Computed values

| formula | space group | functional | result |
|---|---|---|---|
| Sr2Pt6SiB | R-3m | DFT (r2SCAN) | first-neighbor distance r(Pt–B) 2.13 angstrom; first-neighbor distance r(Pt–Si) 2.47 angstrom; first-neighbor distance r(Sr–Pt) 3.12 angstrom |
| LiPbNp2O8 | C2/m | DFT (r2SCAN) | first-neighbor distance r(Np–O) 1.88 angstrom; first-neighbor distance r(Li–O) 2.25 angstrom; first-neighbor distance r(Pb–O) 2.45 angstrom |
| MgAgAu2Zn | P21/m | DFT (r2SCAN) | first-neighbor distance r(Au–Zn) 2.65 angstrom; first-neighbor distance r(Ag–Zn) 2.72 angstrom; first-neighbor distance r(Mg–Au) 2.79 angstrom |
| Sn3AsSCl | P21/m | r²SCAN+rVV10 | first-neighbor distance r(Sn–S) 2.70 angstrom; first-neighbor distance r(Sn–As) 2.71 angstrom; first-neighbor distance r(Sn–Cl) 2.93 angstrom |
| Ta3Nb4Co6 | R-3m | DFT (r2SCAN) | nearest-neighbour Co–Co distance 2.42 angstrom; first-neighbor distance r(Ta–Co) 2.54 angstrom; nearest-neighbour Ta–Ta distance 2.66 angstrom; first-neighbor distance r(Nb–Co) 2.72 angstrom; first-neighbor distance r(Ta–Nb) 2.74 angstrom |
| Ca2AuSb | P4/mmm | r²SCAN+rVV10 | first-neighbor distance r(Ca–Au) 3.22 angstrom; first-neighbor distance r(Ca–Sb) 3.22 angstrom |
| PdAg8 | I4/mmm | DFT (r2SCAN) | nearest-neighbour Ag–Ag distance 2.86 angstrom; first-neighbor distance r(Pd–Ag) 2.87 angstrom |
| Sc2FeRh9 | P4/mmm | DFT (r2SCAN) | first-neighbor distance r(Fe–Rh) 2.65 angstrom; nearest-neighbour Rh–Rh distance 2.65 angstrom; first-neighbor distance r(Sc–Rh) 2.72 angstrom |
| CsRb2CdCl5 | I4/mcm | r²SCAN+rVV10 | first-neighbor distance r(Cd–Cl) 2.45 angstrom; first-neighbor distance r(Rb–Cl) 3.19 angstrom; first-neighbor distance r(Cs–Cl) 3.66 angstrom |
| KSr2ScCl8 | P2/m | r²SCAN+rVV10 | first-neighbor distance r(Sc–Cl) 2.48 angstrom; first-neighbor distance r(Sr–Cl) 2.82 angstrom; first-neighbor distance r(K–Cl) 2.92 angstrom |
| PtZnIn4 | P4/mmm | DFT (r2SCAN) | first-neighbor distance r(Pt–In) 2.78 angstrom; first-neighbor distance r(Zn–In) 2.81 angstrom |
| ordered Ba0.5Sr0.5Zn5 | Pmmm | DFT (r2SCAN) | nearest-neighbour Zn–Zn distance 2.62 angstrom; first-neighbor distance r(Sr–Zn) 3.16 angstrom; first-neighbor distance r(Ba–Zn) 3.25 angstrom |
| LiPaBr4 | C2/m | r²SCAN+rVV10 | first-neighbor distance r(Li–Br) 2.71 angstrom; first-neighbor distance r(Pa–Br) 2.85 angstrom |
| Rh2FeAl | Fm-3m | DFT (r2SCAN) | first-neighbor distance r(Rh–Al) 2.59 angstrom; first-neighbor distance r(Rh–Fe) 2.59 angstrom |
| Nb5Ge3 | I4/mcm | DFT (r2SCAN) | nearest-neighbour Ge–Ge distance 2.57 angstrom; nearest-neighbour Nb–Nb distance 2.57 angstrom; first-neighbor distance r(Nb–Ge) 2.70 angstrom |
| Ba6Ir2In | Immm | DFT (r2SCAN) | nearest-neighbour Ir–Ir distance 2.58 angstrom; first-neighbor distance r(Ba–Ir) 3.16 angstrom; first-neighbor distance r(Ba–In) 3.49 angstrom |
| CaNiPdP2 | I-4m2 | DFT (r2SCAN) | nearest-neighbour P–P distance 2.23 angstrom; first-neighbor distance r(Ni–P) 2.38 angstrom; first-neighbor distance r(Pd–P) 2.38 angstrom; first-neighbor distance r(Ca–P) 3.06 angstrom |
| Ta5Mo4Co | P4/mmm | DFT (r2SCAN) | first-neighbor distance r(Ta–Co) 2.72 angstrom; first-neighbor distance r(Ta–Mo) 2.75 angstrom |
| Nd2NI3 | C2/m | r²SCAN+rVV10 | first-neighbor distance r(Nd–N) 2.33 angstrom; first-neighbor distance r(Nd–I) 3.19 angstrom |
| HfRh3Ge2 | P6_3/mmc | DFT (r2SCAN) | first-neighbor distance r(Rh–Ge) 2.48 angstrom; first-neighbor distance r(Hf–Rh) 2.84 angstrom |
| Ba3InSi | C2/m | DFT (r2SCAN) | nearest-neighbour Si–Si distance 2.54 angstrom; first-neighbor distance r(Ba–Si) 3.35 angstrom; first-neighbor distance r(Ba–In) 3.59 angstrom |
| Y3Au4Al7 | C2/m | DFT (r2SCAN) | first-neighbor distance r(Au–Al) 2.56 angstrom; first-neighbor distance r(Y–Al) 3.11 angstrom; first-neighbor distance r(Y–Au) 3.12 angstrom |
| Pd6In2B | P4/mmm | DFT (r2SCAN) | first-neighbor distance r(Pd–B) 2.02 angstrom; first-neighbor distance r(Pd–In) 2.80 angstrom |
| MnGe13Si17P | Pm | DFT (r2SCAN) | first-neighbor distance r(Si–P) 2.24 angstrom; first-neighbor distance r(Mn–P) 2.34 angstrom; first-neighbor distance r(Ge–P) 2.35 angstrom; nearest-neighbour Si–Si distance 2.35 angstrom; first-neighbor distance r(Ge–Si) 2.39 angstrom |
| KNpTaO6 | Imma | DFT (r2SCAN) | first-neighbor distance r(Ta–O) 1.95 angstrom; first-neighbor distance r(Np–O) 2.04 angstrom; first-neighbor distance r(K–O) 2.88 angstrom |
| Na3Y2NpSe6 | C2/m | r²SCAN+rVV10 | first-neighbor distance r(Y–Se) 2.87 angstrom; first-neighbor distance r(Np–Se) 2.93 angstrom; first-neighbor distance r(Na–Se) 2.97 angstrom |
| HgIn4Se3 | Pmn21 | r²SCAN+rVV10 | first-neighbor distance r(Hg–In) 2.67 angstrom; first-neighbor distance r(In–Se) 2.70 angstrom |
| Co3Pd5 | Cmmm | DFT (r2SCAN) | first-neighbor distance r(Co–Pd) 2.59 angstrom |
| SrPtSn2Si | I4mm | DFT (r2SCAN) | first-neighbor distance r(Pt–Si) 2.32 angstrom; first-neighbor distance r(Pt–Sn) 2.70 angstrom; first-neighbor distance r(Sr–Si) 3.43 angstrom |
| CaAgGa2 | Cmcm | DFT (r2SCAN) | nearest-neighbour Ga–Ga distance 2.57 angstrom; first-neighbor distance r(Ag–Ga) 2.76 angstrom; first-neighbor distance r(Ca–Ag) 3.06 angstrom |
| RhSi64 | P-43m | DFT (r2SCAN) | nearest-neighbour Si–Si distance 2.32 angstrom; first-neighbor distance r(Rh–Si) 2.45 angstrom |
| BiNiIO6 | P-31c | DFT (r2SCAN) | first-neighbor distance r(I–O) 1.89 angstrom; first-neighbor distance r(Ni–O) 2.04 angstrom; first-neighbor distance r(Bi–O) 2.38 angstrom |